Calculated properties

Formula, Symmetry, Case, Theory, Remark, Result
tetragonal nickel tantalate, "P4_2/mnm, #136", "point defect Sn_{Ta}, substituted fraction x = 1/8", DFT-LDA, "doubtful: the moment doesn't fit the electron count, so bands are partly filled on this k-mesh", computed energy separation between the highest filled and lowest empty states 0.000 eV
rhombohedral CoGaB2O6, "R-3, #148", "point defect Sn_{Ga}, substituted fraction x = 1/4", HSE06 hybrid DFT, -, computed energy separation between the highest filled and lowest empty states 0.417 eV
HgZn3S3Te, Cm, "neutral Hg vacancy, 32-atom cell", PBEsol+D3(BJ), -, computed energy separation between the highest filled and lowest empty states 0.000 eV
orthorhombic MgHg3Se2Te2, "Pmm2, #25", "point defect Sb_{Se} (next to 4 Hg), substituted fraction x = 1/8", DFT (PBEsol), -, computed energy separation between the highest filled and lowest empty states 0.000 eV
orthorhombic Cd2GeAs4, "Pnma, #62", "point defect Pb_{As} (3-fold site), substituted fraction x = 1/16", DFT (PBEsol), "doubtful: the k-points may have missed a band edge, or a crossing of bands", computed energy separation between the highest filled and lowest empty states 0.000 eV
monoclinic CsClF2, "C2/m, #12", "point defect S_{Cl}, substituted fraction x = 1/8", HSE06 hybrid DFT, -, computed energy separation between the highest filled and lowest empty states 2.009 eV; total spin moment per cell 1 Bohr magnetons; largest on-site spin moment 0.395 Bohr magnetons
rhombohedral Al6C3N2, "R-3m, #166", "vanadium atom occupying an Al lattice site (next to 1 N), substituted fraction x = 1/24", HSE06 hybrid DFT, "doubtful: the moment doesn't fit the electron count, so bands are partly filled on this k-mesh", computed energy separation between the highest filled and lowest empty states 0.000 eV; total spin moment per cell 2.5 Bohr magnetons; largest on-site spin moment 1.861 Bohr magnetons
orthorhombic CuAlSnSe4, "Imma, #74", "neutral point defect Sn_{Cu}, 28 atoms per supercell", DFT (PBEsol), -, computed energy separation between the highest filled and lowest empty states 0.000 eV